First-principles data

Compound & Case & Functional & Mean NN distance [Å] & Minimum distance from Al to its nearest neighbors [Å] & Maximum first-shell bond length around aluminum [Å] \\
\hline
B2 rhodium aluminide & (110)-plane biaxial strain: -3%, cell clamped out of plane & DFT (r2SCAN) & 2.501 & 2.501 & 2.553 \\